{"compound": "Ni₉ZnSb₂", "space_group": "P4/mmm", "system": "Ga_Zn center, 1 in 4", "method": "PBEsol+DMFT", "largest long-lived d-shell local moment in the paramagnetic state [μ_B]": 0.236, "max. d-shell μ_inst [μ_B]": 1.011}
{"compound": "In4P3As", "space_group": "I212121", "system": "S substituting for As, 1 in 4", "method": "r2SCAN", "calculated largest spacing between adjacent energy levels near the Fermi level [eV]": 0.669, "calculated ε(lowest unoccupied) − ε(highest occupied) [eV]": 0.000}
{"compound": "Ru2NiCu", "space_group": "P4/mmm", "system": "Fe substituting for Cu, 1 in 9", "method": "MS-B86bl", "N(E) within ~0.4 eV of E_F [states/eV per atom]": 1.143, "spin polarisation in the vicinity of the Fermi level [%]": -0.37, "highest spin magnetic moment among all atomic sites [μ_B]": 2.556}
{"compound": "Sc₃Pd₂(100) surface", "space_group": "P4/mbm", "system": "10.9 Å film", "method": "PBEsol+DMFT", "largest long-lived d-shell local moment in the paramagnetic state [μ_B]": 0.007, "max. d-shell μ_inst [μ_B]": 0.714, "quasi-particle mass in units of the bare band mass": 1.000}
{"compound": "Sr₃In₁₁", "space_group": "C2/m", "method": "r2SCAN", "N(E) within ~0.4 eV of E_F [states/eV per atom]": 0.355}
{"compound": "MnGaGe", "space_group": "I4/mmm", "system": "(001) surface, 11.5 Å film", "method": "PBEsol+DMFT", "largest long-lived d-shell local moment in the paramagnetic state [μ_B]": 2.844, "max. d-shell μ_inst [μ_B]": 3.183}
{"compound": "Ba₂ScBiO₂Te₃", "space_group": "Cm", "method": "PBEsol", "ΔE_f [eV/atom]": -1.81}
{"compound": "ordered TiSnS₀.₅Se₃.₅", "space_group": "P3m1", "system": "neutral V_Se center (site 3 of 7), 36-atom cell, from the pure elements", "method": "OFR2", "remark": "doubtful: it includes the strain energy of another functional's geometry", "defect formation enthalpy ΔH_f [eV]": 1.32}